Compound & System & Theory & Remark & log10 of the relative uptake rate on Mo(110) versus SiOCH at 250 °C & log10 of the relative uptake rate on Mo(110) versus SiOCH at 350 °C \\
\hline
pristine Mo(110) against a methylated amorphous SiO2 model of SiOCH bearing 2.8 Si-CH3 and 1.4 OH groups per nm² & initial uptake of bis(ethylcyclopentadienyl)ruthenium after the inhibitor aniline (100 Pa; a layer with a one-molecule gap in each cell wherever it stays), p_precursor = 10 Pa & transition-state theory on rev-vdW-DF2//r²SCAN+rVV10 (no better than guessing on published processes) & this method missed its lab check on sticking probabilities; first steps on ideal surfaces, not a film's selectivity; one patch of a glass that a learned potential made; the slab may have a lower form; this approach missed its lab check on selectivity; uptake on SiOCH is rough & 17.8 & 15.0 \\